First-principles data

Crystal  Case  Method  Remark  Quadrupole coupling C_Q of ¹⁷O [MHz]
amorphous oxide with a metal composition of In:Ga:Zn = 1:4:1  O atom (bonded to 1 In and 2 Ga; 3.31 Å from the defect) at an O vacancy holding one H (charge +1; as H on metal; the missing O was bonded to 3 Ga; nearest metals Ga at 1.8 Å, Ga at 2.0 Å, Ga at 2.5 Å, Ga at 3.4 Å and In at 3.6 Å)  LAK on r2SCAN geometries  such values missed their lab check; a learned potential made the glass  5.30